First-principles data

crystal & space group & system & theory & remark & result & observed \\
\hline
Ge$_{11}$Ir$_5$O$_{32}$ & Pmm2 & - & r²SCAN & - & bulk modulus B 265 GPa & - \\
NaW3C2N2 & R3m & - & r²SCAN & - & formation energy -0.4 eV per atom & - \\
Al2VS4 & P-3m1 & - & r²SCAN+rVV10 & - & magnetic moment per atom 0.0 μ_B/atom & - \\
WPt$_3$ & R-3m & - & r²SCAN & - & formation energy -0.1 eV per atom & - \\
Al$_{15}$BiSb$_8$As$_8$ & C2 & - & HSEsol & - & theoretical electronic band gap 0.5 eV & - \\
TaNb$_2$O$_6$ & Pbcn & - & r²SCAN & - & formation energy -2.8 eV per atom & - \\
Sr$_4$ON & P2/m & (111) facet & PET-MAD, on structures that it relaxed and DFT didn't & on (111), N next to Sr, H to N & dissociative adsorption energy of NH$_3$ with fragments on neighboring sites, relaxed and evaluated with a machine-learned potential -1.62 eV & - \\
chalcopyrite magnesium germanium phosphide & - & - & r²SCAN & - & minimum anti-site pair energy 1.52 eV & - \\
Li$_8$Ag$_{32}$AuF$_{39}$ & P1 & spin polarization neglected & r²SCAN & - & cell volume per atom 13 Å³/atom & - \\
W$_2$Re$_3$O$_2$N$_8$H$_5$ & Cm & - & r²SCAN+rVV10 & - & formation energy -0.7 eV per atom & - \\
Ta$_2$S & P2/c & He$_\text{i}$ defect & r²SCAN & in a cell of 18 atoms & He–host binding energy for a single guest atom -1.48 eV; ΔV$_{rel}$(He_i) 7.0 Å3 & - \\
BeSiN2 & Pca21 & - & r²SCAN & - & crystal density 3.25 g cm⁻³; E$_{compound}$ − E$_{competing}$ phases -142 meV atom⁻¹; crystal binding energy relative to isolated atoms 5.91 eV per atom & BeSiN2 (wurtzite, P63mc): density = 3.24 g/cm³ (X-ray density) \\
Ge4Se7F2 & C2221 & - & r²SCAN+rVV10 & - & magnetic moment per atom 0.0 μ_B/atom & - \\
Be$_4$BPS$_4$ & R3m & - & r²SCAN & - & crystal density 2.47 g cm⁻³; E$_{compound}$ − E$_{competing}$ phases 92 meV atom⁻¹; crystal binding energy relative to isolated atoms 4.64 eV per atom & - \\
Ti$_2$BiN & Pmmn & - & r²SCAN & - & elastic shear modulus 28 GPa; Young modulus 73 GPa & - \\
Ba$_2$BiO$_2$(AsO$_4$) & Cmc2$_1$ & (130) facet & r²SCAN & - & surface energy γ 0.4 J m-2 & - \\